{"compound": "β-trisilicon tetranitride", "space_group": "P6₃/m", "system": "C in an interstitial position (Cᵢ), charge +1, spin 1/2, about C1 symmetry, nucleus: N with 3 Si at 1.71 to 1.73 Å, 2.77 Å from the atom with the most spin", "method": "r2SCAN on HSE06 geometries", "remark": "in a test radical the isotropic part was over 25% off the all-electron value", "isotropic hyperfine parameter A_iso of ¹⁴N [MHz]": 6.50, "dipolar hyperfine coupling T of ¹⁴N (A∥ = A_iso + 2T) [MHz]": 1.33}
{"compound": "gallium(III) nitride", "system": "H-F pair (Hᵢ–Fᵢ), charge +1, spin 1/2, about C1 symmetry, nucleus: N with 1 H at 1.02 Å and 2 Ga at 1.89 to 1.90 Å, with the most spin", "method": "PBEsol on HSE06 geometries", "remark": "a lower, rearranged state exists", "isotropic hyperfine parameter A_iso of ¹⁴N [MHz]": 24.6, "dipolar hyperfine coupling T of ¹⁴N (A∥ = A_iso + 2T) [MHz]": 35.6, "¹⁴N nuclear quadrupole coupling constant [MHz]": 2.27, "net unpaired spin inside the atomic Voronoi polyhedron [electrons]": 0.636}
{"compound": "aluminium nitride", "system": "N-on-Al antisite (N(Al)), charge +3, spin 1/2, about Cs symmetry, nucleus: N with 3 Al at 1.88 to 1.91 Å, with the most spin", "method": "PBEsol on HSE06 geometries", "isotropic hyperfine parameter A_iso of ¹⁴N [MHz]": 17.4, "dipolar hyperfine coupling T of ¹⁴N (A∥ = A_iso + 2T) [MHz]": 32.8, "¹⁴N nuclear quadrupole coupling constant [MHz]": 5.08, "net unpaired spin inside the atomic Voronoi polyhedron [electrons]": 0.734}